When B₂NP [No. 156] is calculated with r2SCAN, the E_form is -0.28 eV per atom.
When Hf3V2Te10 [P-3m1] is calculated with LDA (remark: doubtful: it includes the strain energy of another functional's geometry), the E_form is -0.58 eV per atom.
When MgCd₂Zn₂Te₅ [No. 12] is calculated with PBE, the E_form is -0.32 eV per atom.
When Cu₃ZnSSe₃ [No. 6] is calculated with PET-OMat-S (machine-learned potential), the E_form is -0.26 eV per atom.
When ordered Ta₀.₅Nb₀.₅C [No. 187] is calculated with r2SCAN+SOC, the E_form is -0.28 eV per atom.
When WAg [No. 65] is calculated with PBEsol, the E_form is 0.64 eV per atom.
We ran WC on Mg₂Zn₂STe₃ [No. 25] (remark: doubtful: it includes the strain energy of another functional's geometry) and found that its E_form is -0.64 eV per atom.
When TaSnS₄ [No. 10] is calculated with PET-OMat-S (machine-learned potential) (remark: doubtful: it includes the strain energy of another functional's geometry), the E_form is -0.67 eV per atom.
We ran LDA on CdBe5Se6 [P3m1] (remark: doubtful: it includes the strain energy of another functional's geometry) and found that its E_form is -0.70 eV per atom.
When HfZrTa₂Si₄ [No. 47] is calculated with r2SCAN (remark: doubtful: it includes the strain energy of another functional's geometry), the E_form is -0.34 eV per atom.
We ran PET-MAD-S 1.6 (machine-learned potential) on ScHfH₄ [No. 166] and found that its E_form is -0.62 eV per atom.
We ran PBE on TaTi2PtSi4 [Pmmm] and found that its E_form is -0.42 eV per atom.
When Ba₂ZrTiO₆ [No. 25] (initial symmetry Pmm2) is calculated with PBE (remark: doubtful: it includes the strain energy of another functional's geometry), the E_form is -3.17 eV per atom.
When a freestanding sheet of WPtS₄ is calculated with PET-MAD-S 1.6 (machine-learned potential), the E_form is -0.47 eV per atom.
We ran MACE-MPA-0+D3(BJ) (machine-learned potential) on ordered Ga₀.₇₅Al₀.₂₅P [No. 160] and found that its E_form is -0.45 eV per atom.
When Pb₄S₂SeTe [No. 6] is calculated with MACE-MPA-0 (machine-learned potential) (remark: doubtful: it includes the strain energy of another functional's geometry), the E_form is -0.49 eV per atom.
When IrCo2Pt [C2/m] is calculated with PET-OMat-S (machine-learned potential), the E_form is 0.02 eV per atom.
We ran PBE on ordered Ge₀.₁Si₀.₉ [No. 8] (remark: doubtful: it includes the strain energy of another functional's geometry) and found that its E_form is 0.01 eV per atom.
When CsAgO [No. 63] is calculated with MACE-MPA-0+D3(BJ) (machine-learned potential), the E_form is -0.82 eV per atom.
We ran PBE on CuGaBiI [No. 186] and found that its E_form is 0.17 eV per atom.
When Ga₂Al₃P₂As₃ [No. 8] is calculated with rSCAN (remark: doubtful: it includes the strain energy of another functional's geometry), the E_form is -0.60 eV per atom.
When Ta₅SiC₆ [No. 157] is calculated with AM05 (remark: doubtful: it includes the strain energy of another functional's geometry), the E_form is -0.23 eV per atom.
When ordered Sn₀.₃₇₅Si₀.₆₂₅ [No. 38] is calculated with PET-OMAD-S (machine-learned potential), the E_form is 0.14 eV per atom.
We ran PBEsol on InBN₂ [No. 156] and found that its E_form is 0.05 eV per atom.
We ran LDA on SrCaVO₄ [No. 107] and found that its E_form is -3.18 eV per atom.
We ran PBE on zinc-blende silicon carbide and found that its E_form is -0.27 eV per atom. In the lab, it shows a formation enthalpy of -65.3 kJ/mol (β, cubic, 298 K).
We ran PBE on CdMnTe2 [P4/mmm] (remark: not the ground state) and found that its E_form is -0.13 eV per atom.
We ran PBE on Pb₂CdS₂Se [No. 156] and found that its E_form is -0.52 eV per atom.
When ordered Sr₀.₅Ca₀.₅F₂ [No. 123] is calculated with WC, the E_form is -3.92 eV per atom.
We ran PBE on Pt3TeSe5 [P3m1] (remark: doubtful: it includes the strain energy of another functional's geometry) and found that its E_form is -0.32 eV per atom.
We ran PBEsol on LiBiO₃ (lithium bismuthate) [No. 148] (remark: doubtful: it includes the strain energy of another functional's geometry) and found that its E_form is -1.20 eV per atom.
We ran PBE on Nb₃IrCo₄B₂ [No. 127] and found that its E_form is -0.29 eV per atom.